Simulation summary

InGaZnO4 in the amorphous phase, O atom (bonded to 1 In, 1 Ga and 1 Zn; 2.87 Å from the defect) at interstitial H (charge +1; as a hydroxyl; nearest metals In at 2.4 Å, Zn at 2.5 Å, Zn at 2.6 Å, In at 2.6 Å and Ga at 2.7 Å) by HSE06 on r2SCAN geometries (remark: such values missed their lab check; a learned potential made the glass) -> ¹⁷O quadrupolar coupling constant C_Q 5.63 MHz